{"formula": "ordered Hf0.25Ti0.75C", "sg": "Cmmm, No. 65", "xc": "DFT-r2SCAN", "energy width of the hyperbolic regime [eV]": 0.00, "C* (CIE L*C*h)": 2, "color coordinate L*": 73.4, "CIE a*": 1, "CIE 1976 colour parameter b*": 1, "minimum plasma energy over polarizations [eV]": 3.65}
{"formula": "ordered Hf0.25Ti0.75O2", "sg": "P-1, No. 2", "xc": "Boltzmann equation in r2SCAN", "proportion of κL due to wave-like phonon tunnelling at 300 K (Boltzmann equation, r2SCAN) [%]": 23.00, "max/min LTC anisotropy at 300 K (DFT-r2SCAN + BTE)": 1.22, "minimum over directions of the lattice thermal conductivity κl at 300 K from r2SCAN Boltzmann transport [W m-1 K-1]": 3.38, "mean fractional phonon linewidth at T = 300 K from r²SCAN Boltzmann transport calculations [%]": 3.10, "mean phonon thermal conductivity at 300 K calculated with the r2SCAN functional [W m-1 K-1]": 3.84}